## near-interface H interstitial in the o-Hf₀.₅Zr₀.₅O₂(100)/a-Al₂O₃ stack, depth 0.2 Å in o-Hf₀.₅Zr₀.₅O₂ (from interface 2), 1 O neighbours at q = +1, 1 Al neighbours at q = -1
HISS results
remark: one site in one model; shallow levels aren't counted; its depth differs with its charge
stable charge state (EF at VBM of orthorhombic Hf₀.₅Zr₀.₅O₂): 1 e
stable charge state with the Fermi level at the CBM of orthorhombic Hf₀.₅Zr₀.₅O₂: -1 e

## interface-adjacent O vacancy for o-Hf₀.₅Zr₀.₅O₂(100) on a-SiO₂, 0.6 Å from interface 1 on the amorphous SiO₂ side
TASK results
remark: one site in one model; shallow levels aren't counted; includes a wider rearrangement of the stack
stable charge state (EF at VBM of orthorhombic Hf₀.₅Zr₀.₅O₂): 2 e
stable charge state with the Fermi level at the CBM of orthorhombic Hf₀.₅Zr₀.₅O₂: 0.00 e